Calculated properties

r2SCAN predicts that alpha-Rb2Te in Pnma, #62 has a ΔE_f of -1.2 eV atom⁻¹.
HSE06 predicts that Sc3InO in Pm-3m, #221 (remark: doubtful: it includes the strain energy of another functional's geometry) has a ΔE_f of -1.5 eV atom⁻¹.
LDA predicts that BaAu2O2 in I41/amd, #141 has a ΔE_f of -1.2 eV atom⁻¹.
PET-OMat-S (machine-learned potential) gives CaPt3Al2 in P6/mmm, #191 a ΔE_f of -1.0 eV atom⁻¹.
SevenNet-0 (machine-learned potential) predicts that AuGe2SiP4 in Fmm2, #42 has a ΔE_f of -0.1 eV atom⁻¹.
LDA predicts that TiWC in Pmn21, #31 has a ΔE_f of -0.5 eV atom⁻¹.
LAK gives ordered TaW0.5Mo0.5As2 in Amm2, #38 (remark: doubtful: it includes the strain energy of another functional's geometry) a ΔE_f of -0.2 eV atom⁻¹.
HSE06 predicts that InGaPBi in P3m1, #156 has a ΔE_f of -0.2 eV atom⁻¹.
PBEsol gives Pd5In in Cmmm a ΔE_f of -0.3 eV atom⁻¹.
optB86b-vdW predicts that CdAl4N4Te in R3m, #160 (remark: doubtful: it includes the strain energy of another functional's geometry) has a ΔE_f of -1.1 eV atom⁻¹.
r2SCAN predicts that ordered Hg0.25Cd0.75S in R3m, #160 has a ΔE_f of -0.7 eV atom⁻¹.
HSE06 predicts that LiBaBi in P4/nmm, #129 has a ΔE_f of -1.0 eV atom⁻¹.
PET-OMAD-S (machine-learned potential) gives In3Ga2AlSb6 in C222, #21 a ΔE_f of -0.1 eV atom⁻¹.
HSE06 gives CuTl2PS2 in I-4m2, #119 (remark: doubtful: it includes the strain energy of another functional's geometry) a ΔE_f of -0.1 eV atom⁻¹.
r2SCAN gives Hf2Ti3VN6 in P-3m1, #164 a ΔE_f of -1.8 eV atom⁻¹.
MACE-MPA-0 (machine-learned potential) gives CsCuO in Cmcm a ΔE_f of -1.1 eV atom⁻¹.
RPA@r2SCAN gives NaScS2 in P-3m1, #164 a ΔE_f of -2.1 eV atom⁻¹.
MS2 gives LiZrIrGe in F-43m, #216 a ΔE_f of -0.8 eV atom⁻¹.
WC gives BaMg2Bi2O8 in R-3, #148 (remark: doubtful: it includes the strain energy of another functional's geometry) a ΔE_f of -1.6 eV atom⁻¹.
rVV10 predicts that HgSbO2F in P21/m, #11 has a ΔE_f of -1.3 eV atom⁻¹.
r2SCAN+D3(BJ) predicts that B6SbP5 in P31m, #157 has a ΔE_f of -0.3 eV atom⁻¹.
PBEsol gives Ba2ZnF6 in P-3m1, #164 a ΔE_f of -3.4 eV atom⁻¹.
PET-OMat-S+D3(BJ) (machine-learned potential) gives W2Mo2SeS7 in P1 a ΔE_f of -0.9 eV atom⁻¹.
HSE06 predicts that In4N2S2Se in C2/m has a ΔE_f of -0.1 eV atom⁻¹.